DFT results

Compound & Symmetry & Case & Functional & Remark & Result & experimental value \\
\hline
hexagonal Hf$_3$MgN$_4$ & #194 & - & DFT-r2SCAN & - & current spin polarisation (positive for majority spin) 0.00 %; ω$_p$,min over all directions 1.54 eV; maximum plasma frequency over all directions 1.93 eV; resistivity scaling figure of merit ρ$_0$ × λ 61.7 10⁻¹⁶ Ω m²; resistivity–mean free path product along the most favorable axis 53.1 10⁻¹⁶ Ω m²; product of bulk resistivity and mean free path along the least favourable axis 91.4 10⁻¹⁶ Ω m² & - \\
orthorhombic Cr$_2$O$_3$ & #71 & temperature: 300, grain: 20 & r2SCAN+U & without scattering by spins & largest principal value of the r2SCAN+U BTE lattice thermal conductivity tensor at 300 K 99.44 W/(m K); average κ$_L$ at 300 K without isotope scattering (r2SCAN+U, phonon BTE) 73.00 W/(m K); r2SCAN+U phonon thermal conductivity in the a direction at 300 K from Boltzmann transport theory 99.44 W/(m K); b-axis lattice thermal conductivity κ$_l$ at T = 300 K from Boltzmann transport theory at the r²SCAN+U level 53.99 W/(m K); phonon thermal conductivity in the c direction at 300 K from the BTE with r2SCAN+U force constants 61.63 W/(m K) & Cr2O3 (R-3c): thermal conductivity 33 W/(m K) (296 K, bulk), thermal conductivity 7.5 W/(m K) (ceramic) \\
tetragonal AlAg$_2$BSe$_4$ & #82 & - & DFT-r2SCAN & - & E$_f$ -0.43 eV/atom & - \\
trigonal Mg$_5$Ca$_3$LiP$_5$S & #156 & - & DFT-HSE06 & - & calculated E$_{gap}$ 1.98 eV & - \\
monoclinic Al$_4$SrO$_7$ & #15 & - & a learned potential, Reuss's bound at 300 K, on a structure that the potential relaxed and DFT didn't & - & Reuss bulk modulus at 300 K from a machine-learning interatomic potential 113.7 GPa & - \\
La2NdTe3 & P-62m & - & DFT-r2SCAN & 4f moments left out & net spin moment 0.44 Bohr magnetons per atom & - \\
monoclinic In$_2$ZnAg$_2$S$_5$ & #8 & - & DFT-r2SCAN & - & modulus of elasticity in shear 18 GPa; Young's modulus 50 GPa & - \\
rhombohedral NbS$_2$ & #166 & - & r2SCAN+D4 & - & volume per atom 20.2 Å3/atom & - \\
NaCaHgAlS4 & Pc & (010) surface & DFT-PBEsol & - & γ$_{surf}$ 0.24 J/m^2 & - \\
rhombohedral BiLiTe$_2$ & #166 & - & DFT-HSE06 & - & calculated E$_{gap}$ 1.60 eV & - \\
trigonal Be$_4$GeO$_6$ & #143 & - & DFT-HSE06 & - & calculated E$_{gap}$ 6.53 eV & - \\
cubic TaTl$_3$O$_4$ & #217 & (211) surface plane & DFT-r2SCAN & perhaps lowered by a distortion & γ$_{surf}$ 0.07 J/m^2 & - \\
rhombohedral Ga$_3$Cu$_4$ & #160 & - & DFT-r2SCAN & - & volume per atom 13.7 Å3/atom & - \\
ZnSi2Te & R3m & - & r2SCAN+rVV10 & - & bulk modulus K 70 GPa & - \\
cubic ordered Ba$_{0.5}$Sr$_{1.5}$ScTaO$_6$ & #201 & - & DFT-r2SCAN & - & static relative permittivity 47.6 & - \\
orthorhombic Al$_4$AgCs$_3$O$_8$ & #63 & - & DFT-r2SCAN & - & mass per unit volume 4.75 g/cc; signed distance to the hull of all other phases (positive above) 13 meV atom⁻¹; cohesive energy (E$_{coh}$) 5.24 eV/atom & - \\